[r²SCAN+rVV10] SiO₂(101) (α-cristobalite, 4.9 single silanols/nm²), band of the symmetric C-H stretch of CH3 bonded to C (6 modes per cell) at the reacting site after the step O-H* + Hf(NEt2)4 → O-Hf(NEt2)3* + HNEt2, cell area 1.6 nm² (remark: the product may have lower forms): mean length of the bonds involved in the stretch = 1.094 Å, Cartesian interatomic force constant along the bond = 29.6 eV/Å²